Simulation summary

compound; symmetry; case; method; remark; result
intermetallic Ti4Nb3Al9; P4/mmm; neutral Nb on the Al site (Nb_{Al}) (next to 8 Al and 4 Ti), 32-atom supercell; r2SCAN meta-GGA; -; "mean outward shift of the defect site's first shell of neighbours 0.032 Å; largest shift of a host atom 0.109 Å"
Cu3Au-type HfRh3; -; neutral Hf on the Rh site (Hf_{Rh}), 32-atom supercell; r2SCAN meta-GGA; -; "mean outward shift of the defect site's first shell of neighbours 0.045 Å; largest shift of a host atom 0.186 Å"
MgV2O6; C2/m; neutral V vacancy, 27-atom cell; DFT (PBE); -; "mean outward shift of the defect site's first shell of neighbours -0.023 Å; largest shift of a host atom 1.047 Å"
Mg2AsBr; R3m; neutral vacant Mg site (Va_{Mg}) (3-fold site), 28-atom supercell; DFT (PBEsol); -; "mean outward shift of the defect site's first shell of neighbours -0.427 Å; largest shift of a host atom 0.429 Å"
SnSi2CGe2; P3m1; neutral Ge on the C site (Ge_{C}), 24-atom supercell; DFT (PBEsol); doubtful: the result may have an error that comes from the set-up or the analysis; mean outward shift of the defect site's first shell of neighbours 0.447 Å
In3Ga3As4Sb2; P1; neutral Ga on the As site (Ga_{As}) (site 4 of 4), 24-atom supercell; DFT (PBEsol); -; "mean outward shift of the defect site's first shell of neighbours -0.003 Å; largest shift of a host atom 0.063 Å"
indium phosphide (InP); -; neutral vacant P site (Va_{P}), 32-atom supercell; r2SCAN meta-GGA; -; "mean outward shift of the defect site's first shell of neighbours -0.219 Å; largest shift of a host atom 0.219 Å"
GeBi2Te4; R3m; neutral Bi vacancy (site 1 of 2), 28-atom cell; rVV10; -; "mean outward shift of the defect site's first shell of neighbours -0.051 Å; largest shift of a host atom 0.325 Å"
W3S4Se2; Cm; neutral vacant S site (Va_{S}) (site 3 of 4), 27-atom supercell; rev-vdW-DF2; -; "mean outward shift of the defect site's first shell of neighbours -0.034 Å; largest shift of a host atom 0.084 Å"
titanium tantalum carbide (Ti2Ta2C3); R3m; neutral vacant C site (Va_{C}) (site 3 of 3), 28-atom supercell; DFT (PBEsol); -; "mean outward shift of the defect site's first shell of neighbours 0.022 Å; largest shift of a host atom 0.114 Å"
CoPtNi; I4mm; neutral Pt-on-Co antisite, 27-atom cell; DFT (PBEsol); -; "mean outward shift of the defect site's first shell of neighbours 0.056 Å; largest shift of a host atom 0.132 Å"
Sn3SSe2; P-3m1; neutral Sn on the S site (Sn_{S}), 24-atom supercell; DFT (PBEsol); -; "mean outward shift of the defect site's first shell of neighbours 0.038 Å; largest shift of a host atom 0.102 Å"